{"formula": "Tl3NbS4", "sg": "Fdd2", "xc": "r²SCAN+rVV10", "enthalpy of formation [eV atom⁻¹]": -0.76}
{"formula": "ordered NaMg₀.₇₅Cd₀.₂₅H₃", "sg": "P2₁/c, monoclinic", "xc": "r2SCAN meta-GGA", "ρ_calc [g/cc]": 2.13, "energy relative to the most stable decomposition products [meV atom⁻¹]": 31, "atomization energy per atom [eV atom⁻¹]": 2.15}
{"formula": "Mn-Ir-Ga compound MnIr₄Ga₃", "sg": "Fd3̄m, cubic", "xc": "r2SCAN meta-GGA", "maximum local magnetic moment [Bohr magnetons]": 3.87, "saturation magnetization [T]": 0.48, "magnitude of the spin polarisation of the Fermi-level density of states [%]": 42, "energetic preference for ferromagnetism over the lowest-lying alternative ordering [meV per magnetic atom]": 19.1}
{"formula": "ordered Mg₁.₅Cd₀.₅RhCuSb₂", "sg": "Pm, monoclinic", "case": "(100)-oriented surface", "xc": "r²SCAN+rVV10", "specific surface energy [J/m²]": 1.03}
{"formula": "cesium barium nitride (Cs₃Ba₇N)", "sg": "P4/mbm, tetragonal", "xc": "r²SCAN+rVV10", "mean atomic volume [Å³/atom]": 65.6}
{"formula": "Sc₈ThGe₂S₈", "sg": "P2/m, monoclinic", "case": "He at an interstitial site", "xc": "r2SCAN meta-GGA", "He binding energy (one added atom) [eV]": -0.27, "change in cell volume induced by one extra helium atom [Å^3]": 2.5, "Δμ_tot of the cell upon incorporation of a single He atom [Bohr magnetons]": 0.00}
{"formula": "copper protactinium oxide (Cu₂Pa₄O₁₁)", "sg": "C2/c, monoclinic", "xc": "r2SCAN meta-GGA", "enthalpy of formation [eV atom⁻¹]": -3.19}
{"formula": "Zr", "sg": "R3̄m, rhombohedral", "xc": "r2SCAN meta-GGA", "enthalpy of formation [eV atom⁻¹]": 0.04}
{"formula": "B₅AsP₄", "sg": "R3m, rhombohedral", "xc": "HSE06+D3", "calculated bandgap [eV]": 1.70}
{"formula": "Ga₂Al₄CrV₄SiO₂₄", "sg": "P1, triclinic", "case": "Cu at an interstitial site", "xc": "r2SCAN meta-GGA", "Cu binding energy (one added atom) [eV]": -0.31, "change in cell volume induced by one extra copper atom [Å^3]": -2.4, "Δμ_tot of the cell upon incorporation of a single Cu atom [Bohr magnetons]": 1}
{"formula": "Rb4NaSnWO3F9", "sg": "R3m", "case": "(01-12) surface", "xc": "r2SCAN meta-GGA", "specific surface energy [J/m²]": 0.38}
{"formula": "Ba₄Sb₂Te", "sg": "I4̄2d, tetragonal", "xc": "r²SCAN+rVV10", "net magnetic moment μ [Bohr magnetons per atom]": 0.00}
{"formula": "ordered Hf₁.₅Ti₀.₅O₃", "sg": "Cmm2, orthorhombic", "case": "(021)-oriented surface", "xc": "r2SCAN meta-GGA", "specific surface energy [J/m²]": 1.43}
{"formula": "Fe18CoGa4Te4", "sg": "P4/mmm", "xc": "r2SCAN meta-GGA", "weighted surface energy γ̄ (Wulff shape) [J/m²]": 0.98, "flatness of the equilibrium crystal shape": 1, "elongation of the equilibrium crystal habit": 1.58, "energy of formation of a 5 nm nanocrystal [eV atom⁻¹]": 0.103}
{"formula": "Y₄N₂Te₃", "sg": "Pnnm, orthorhombic", "xc": "r2SCAN meta-GGA", "mean atomic volume [Å³/atom]": 26.0}
{"formula": "K16Cd8Te15", "sg": "P1", "case": "neutral Cd vacancy, Cd-rich", "xc": "r²SCAN+rVV10", "formation enthalpy [eV]": 0.49}